Formula  System  Method  Remark  Result
H/Si(110) surface, H-covered everywhere but the reaction site  reaction Si2H6(g) → SiH3* + SiH3* (dissociative adsorption) at two bonded surface atoms (bare Si and bare Si), 1.25 nm² cell  transition-state theory on rev-vdW-DF2//r²SCAN+rVV10  r2SCAN+rVV10 missed its lab check on barriers  common logarithm of the barrier-crossing frequency per free site, in s⁻¹, from the gas at 1 Torr and 400 °C 1.8; common logarithm of the barrier-crossing frequency per free site, in s⁻¹, from the gas at 1 Torr and 600 °C 1.8; common logarithm of the barrier-crossing frequency per free site, in s⁻¹, from the gas at 1 Torr and 800 °C 1.9; common logarithm of the barrier-crossing frequency per free site, in s⁻¹, from the gas at 1 Torr and 1000 °C 2.0; log10 of the rate constant in s⁻¹ from the adsorbed state at 400 °C 9.6; log10 of the rate constant in s⁻¹ from the adsorbed state at 600 °C 10.2
non-crystalline In-Zn oxide of metal composition In:Zn = 1:5  Zn atom (bonded to 4 O; 3.82 Å from the defect) at an O vacancy (charge 0; the missing O was bonded to 3 In; nearest metals In at 1.8 Å, In at 1.9 Å, In at 2.3 Å, Zn at 3.1 Å and Zn at 3.2 Å)  DFT-r2SCAN  such values missed their lab check; a learned potential made the glass  nuclear quadrupole coupling constant C_Q of ⁶⁷Zn 23.8 MHz; quadrupolar asymmetry parameter η_Q 0.86